First-principles data

| compound | case | functional | remark | result |
|---|---|---|---|---|
| 4H-SiC(0001), with one H on each top Si atom, after replacing 12.2 H per nm² by Br | 0.98 nm² cell | r2SCAN+rVV10 | a rebuilt layer, which a real surface needn't reach; from a provisional projection; on the hexagonally stacked one of this polytype's two terraces | mean ICOHP in the starting surface of the silicon–carbon back bonds that remain intact, surface Si subsequently bonded to 1 added Br -7.02 eV; mean ICOHP of the intact Si–C back bonds after modification, for surface Si bonded to 1 added Br -7.00 eV |
| diamond(100)-(2×1), with one H on each dimer atom, after adsorbing 4.0 HF per nm² | 1.01 nm² cell | r2SCAN+rVV10 | a rebuilt layer, which a real surface needn't reach; from a provisional projection | average back-bond ICOHP to C before surface modification (bonds that stay intact, surface C that receives 1 added H) -10.65 eV; bond-averaged ICOHP for intact back bonds from surface C with 1 added H to neighboring C, after modification -10.70 eV |